crystal; space group; system; functional; remark; result
unsaturated bond on three-coordinate Si (nearest neighbors Ge, O and Si) near the boundary between SiO2 and the (001) face of Si0.5Ge0.5 strained to the lattice parameter of Si; -; 0.7 Å into the Si0.5Ge0.5 from interface 2, total charge +1, reaction: Si-H → bare Si + H in a nearby bond; HISS + transition-state theory with a kT/h prefactor; "one path at one site in one model; the products have a lower arrangement; the same calculation in HSE06 missed its lab check"; "log10 of the reverse-reaction rate per second with zero-point vibrational energy correction, 125 °C 9.4; log10 of the reverse-reaction rate per second with zero-point vibrational energy correction, 400 °C 11.1"
gas-phase reaction Hf(CH3)2Cp2 + SiH(OSiH3)3 → HfH(CH3)Cp2 + Si(CH3)(OSiH3)3; -; "second reactant: a molecular model of a hydride; surface modeled: silica"; ωB97M-V//ωB97X-D3(BJ); not checked against measurements; "molar reaction enthalpy ΔrH at T = 298 K -30.4 kJ/mol; reaction Gibbs energy ΔrG at 100 °C and 1 bar -32.8 kJ/mol; reaction Gibbs energy ΔrG at 200 °C and 1 bar -33.5 kJ/mol; reaction Gibbs energy ΔrG at 300 °C and 1 bar -34.1 kJ/mol; reaction Gibbs energy ΔrG at 400 °C and 1 bar -34.7 kJ/mol"
α-Al2O3; -; Mo interstitial defect; r2SCAN; the guest may have taken a host atom's site; "dNN(Mo–O) at q = +5 1.83 Å; dNN(Mo–O) at q = +4 1.88 Å; dNN(Mo–O) at q = +3 2.00 Å"
tetragonal (P42/nmc) HfO2 doped with 3.12 at.% Ti (cation basis); -; fully relaxed, single Hf31TiO64 SQS; PBEsol; not checked against measurements; "short lattice constant of the pseudocubic cell 5.041 Å; intermediate pseudocubic lattice parameter 5.041 Å; longest cell edge in the pseudocubic setting 5.167 Å"
the gas-phase dissociative ionization e⁻ + GeH2(CF3) → GeH(CF3)⁺ + H + 2 e⁻; -; -; CCSD(T)//ωB97X-D3(BJ); not checked against measurements; thermochemical threshold Eth(0 K) 11.88 eV
COH(ads) on IrSi(011) (b < a < c setting) with outermost Si layer; -; -; rev-vdW-DF2; -; "sum of net atomic Bader charges over the adsorbate -0.09 e; Δφ on adsorption at 1.57 nm² per adsorbate -0.38 eV; highest-frequency harmonic mode of the adsorbate 3522 cm-1"
Σ3 (111)[1-10] symmetric tilt grain boundary in L12 Al3Sc; -; -; PBEsol; not checked against measurements; work of separation of the interface 2.74 J/m²
monoclinic ZrO2; P21/c; Ti on Zr's site; DD-RSH-CAM; this charge state isn't settled; "dNN(Ti–O) at q = -2 2.15 Å; distance of the Ti atom from the lattice site, charge -2 0.05 Å"
the gas-phase ion-pair formation e⁻ + Al(NEt2)3 → Al(NEt2)2⁻ + NEt2⁺ (rearranged) + e⁻; -; -; B2GP-PLYP-D3(BJ)//ωB97X-D3(BJ); not checked against measurements; thermochemical threshold Eth(0 K) 7.92 eV
methylated amorphous SiO2 with 2.8 × 10¹⁴ Si-CH3/cm² and 1.4 × 10¹⁴ OH/cm² (SiOCH model); -; reaction O-H* + SiH2(NEt2)2 → O-SiH2(NEt2)* + HNEt2 (SiH2(NEt2)2 = bis(diethylamino)silane), supercell area of 1.45 nm²; HSE06-D3(BJ)//r2SCAN+rVV10; "not checked against measurements; one patch of a glass that a learned potential made; the slab may have a lower form"; "reaction energy from the separated reactants to the adsorbed products -1.32 eV; net reaction energy with reactants and products at infinite separation -1.03 eV; gaseous product desorption energy 0.29 eV"
ZrO2 (polar orthorhombic, No. 29) doped with Sc on 6.25% of cation sites and F on 3.12% of anion sites; -; fully relaxed, single Zr30Sc2O62F2 SQS; r2SCAN; not checked against measurements; "bulk modulus (Voigt–Reuss–Hill average) 201 GPa; GH 104 GPa"
InGaZnO4 in the amorphous state; -; "O atom (bonded to 1 In and 2 Ga; 2.58 Å from the defect) at interstitial H (charge +1; as a hydroxyl; nearest metals Ga at 2.4 Å, Ga at 2.7 Å, Zn at 2.7 Å, Ga at 2.8 Å and Ga at 3.2 Å)"; HSE06 on r2SCAN geometries; "such values missed their lab check; a learned potential made the glass; includes a lasting rearrangement of the glass"; electric quadrupole coupling constant C_Q of the O-17 nucleus 5.10 MHz
rutile TiO2; -; F interstitial defect; DD-RSH-CAM; -; dNN(F–Ti) at q = -1 2.10 Å
isolated neutral Ca–I diatomic system; -; classical trajectories on the repulsive branch of the lowest potential curve found, Ca impinging on stationary I, laboratory impact energy; scalar-relativistic r2SCAN; not checked against measurements; "nuclear stopping cross section per target atom at a projectile energy of 132 eV 245 eV Å²; nuclear stopping cross section per target atom at a projectile energy of 395 eV 429 eV Å²; nuclear stopping cross section per target atom at a projectile energy of 1316 eV 706 eV Å²; nuclear stopping cross section per target atom at a projectile energy of 3947 eV 1050 eV Å²"
otherwise H-terminated Si(001)-2×1; -; band of the antisymmetric Si-H stretch of SiH3 bonded to Ge (2 modes per cell) at the reacting site after the step SiH3Cl(g) → SiH3* + Cl* (at the two atoms of one dimer (bare Ge and bare Ge)), simulation cell of 2.4 nm²; rev-vdW-DF2; the product may have lower forms; intensity-weighted average harmonic wavenumber 2152 cm-1
the aqueous equilibrium [Cr(H2O)6]²⁺ ⇌ [Cr(OH)(H2O)4]⁺ + H2O + H⁺; -; -; r2SCAN-D4/SMD//B3LYP-D4 with no outer waters and a literature proton hydration energy; "the same calculation in ωB97M-V/SMD missed its lab check; the method's mean absolute error on like measurements is 4.0 log units"; pKa (25 °C) 4.6